binary-encounter-Bethe (BEB) theory on G0W0 levels//ωB97X-D3(BJ) run on gaseous AlOF2, name: difluorooxoaluminium (remark: this method missed its lab check) finished: maximum total electron ionization cross section σ_max = 5.94 Å²
binary-encounter-Bethe (BEB) theory on Hartree-Fock orbitals with an ωB97M-V threshold run on gaseous AlMe2(NC4H8), name: dimethyl(pyrrolidino)aluminium (remark: this method missed its lab check) finished: maximum total electron ionization cross section σ_max = 21.1 Å²
binary-encounter-Bethe (BEB) theory on Hartree-Fock orbitals with an ωB97M-V threshold run on gaseous SiMe(NEt2), name: (diethylamido)(methyl)silicon (remark: this method missed its lab check) finished: maximum total electron ionization cross section σ_max = 19.2 Å²
binary-encounter-Bethe (BEB) theory on G0W0 levels//ωB97X-D3(BJ) run on gaseous MoO2(NEt2), name: (diethylamido)dioxomolybdenum (remark: not checked against measurements) finished: maximum total electron ionization cross section σ_max = 21.6 Å², position of the maximum in the electron ionisation cross-section = 80 eV
binary-encounter-Bethe (BEB) theory on Hartree-Fock orbitals with an ωB97M-V threshold run on gaseous GeMeF3, name: trifluoro(methyl)germane (remark: this method missed its lab check) finished: maximum total electron ionization cross section σ_max = 7.64 Å²
binary-encounter-Bethe (BEB) theory on Hartree-Fock orbitals with an ωB97M-V threshold run on gaseous NbF5(PMe3), name: pentafluoro(trimethylphosphine)niobium (remark: not checked against measurements) finished: maximum total electron ionization cross section σ_max = 18.3 Å², position of the maximum in the electron ionisation cross-section = 96 eV
binary-encounter-Bethe (BEB) theory on G0W0 levels//ωB97X-D3(BJ) run on gaseous AlH3(NH3), name: amminetrihydridoaluminium (remark: this method missed its lab check) finished: maximum total electron ionization cross section σ_max = 7.89 Å²
binary-encounter-Bethe (BEB) theory on G0W0 levels//ωB97X-D3(BJ) run on gaseous Ru(chd)(CO), name: carbonyl(1,3-cyclohexadiene)ruthenium (remark: not checked against measurements) finished: maximum total electron ionization cross section σ_max = 26.6 Å², position of the maximum in the electron ionisation cross-section = 72 eV
binary-encounter-Bethe (BEB) theory on G0W0 levels//ωB97X-D3(BJ) run on gaseous Sc(SiMe3)Cl2, name: dichloro(trimethylsilyl)scandium (remark: not checked against measurements) finished: maximum total electron ionization cross section σ_max = 24.4 Å², position of the maximum in the electron ionisation cross-section = 67 eV
binary-encounter-Bethe (BEB) theory on G0W0 levels//ωB97X-D3(BJ) run on gaseous SnMe3(CF3), name: trimethyl(trifluoromethyl)tin (remark: this method missed its lab check) finished: maximum total electron ionization cross section σ_max = 17.9 Å²
binary-encounter-Bethe (BEB) theory on G0W0 levels//ωB97X-D3(BJ) run on gaseous Hf(OH)3, name: trihydroxohafnium (remark: not checked against measurements) finished: maximum total electron ionization cross section σ_max = 11.4 Å², position of the maximum in the electron ionisation cross-section = 80 eV
binary-encounter-Bethe (BEB) theory on G0W0 levels//ωB97X-D3(BJ) run on gaseous SiCl3(Me-amd), name: trichloro(N,N'-dimethylacetamidinato)silane (remark: this method missed its lab check) finished: maximum total electron ionization cross section σ_max = 28.4 Å²
binary-encounter-Bethe (BEB) theory on Hartree-Fock orbitals with an ωB97M-V threshold run on gaseous In(OH)(Me-amd)2, name: bis(N,N'-dimethylacetamidinato)(hydroxo)indium (remark: this method missed its lab check) finished: maximum total electron ionization cross section σ_max = 33.3 Å²
binary-encounter-Bethe (BEB) theory on G0W0 levels//ωB97X-D3(BJ) run on gaseous CrO2HEt, name: ethylhydridodioxochromium (remark: not checked against measurements) finished: maximum total electron ionization cross section σ_max = 12.7 Å², position of the maximum in the electron ionisation cross-section = 87 eV
binary-encounter-Bethe (BEB) theory on G0W0 levels//ωB97X-D3(BJ) run on gaseous HfF4(NMe3), name: tetrafluoro(trimethylamine)hafnium (remark: not checked against measurements) finished: maximum total electron ionization cross section σ_max = 18.7 Å², position of the maximum in the electron ionisation cross-section = 96 eV
binary-encounter-Bethe (BEB) theory on G0W0 levels//ωB97X-D3(BJ) run on gaseous SiMe2(OSiMe3), name: dimethyl(trimethylsiloxo)silicon (remark: this method missed its lab check) finished: maximum total electron ionization cross section σ_max = 24.5 Å²